First-principles data

| crystal | symmetry | method | density of states within about 0.2 eV of the Fermi energy [states/eV per atom] |
|---|---|---|---|
| Cd4SSeTe2 | Pm | LDA | 0.289 |
| AlB3N3P | Pmm2 | LDA | 0.217 |